Simulation summary

Q: What does PBEsol give for trigonal In2GaP3 (P3m1, No. 156)?
A: The calculated VBM–CBM gap is 0.5 eV.

Task: estimate the PBEsol result for orthorhombic ZrTiNb2Si4 (Pmmm, No. 47) (SL with (m, n) = (1, 1)).
Answer: mean density of states in a window of roughly ±0.4 eV centred on E_F 0.507 states/eV per atom

Task: estimate the rVV10 result for a sheet of CrSe2 (two layers, turned 180°, Se over Cr).
Answer: mean density of states in a window of roughly ±0.2 eV centred on E_F 0.755 states/eV per atom, spin polarisation near the Fermi level 79.10 %, highest spin magnetic moment among all atomic sites 2.368 Bohr magnetons and bilayer binding energy 0.473 J/m²

Q: What does LDA give for an isolated sheet of indium monotelluride (InTe) (two monolayers stacked with a 180° twist, tellurium over hollow sites)?
A: The EA is 4.1 eV.

Q: What does PBE+D3(BJ) give for an isolated sheet of ordered InSe0.5S0.5 (bilayer, 0° twist, S at the hollow site)?
A: The calculated VBM–CBM gap is 1.2 eV.

Q: What does LDA give for tetragonal MnCrRhCo (P4/mmm, No. 123) (SL with (m, n) = (2, 2))?
A: The net spin moment is 1.7 μB/atom.

Q: What does PBE+D3(BJ) give for a sheet of CaCl2 (two layers, parallel, Cl over a deeper Cl)?
A: The EA is 2.5 eV.

Task: estimate the r2SCAN result for orthorhombic AlAg (Pmma, No. 51) (SL with (m, n) = (3, 3)).
Answer: average distance between Al and its 12 nearest neighbours 2.839 Å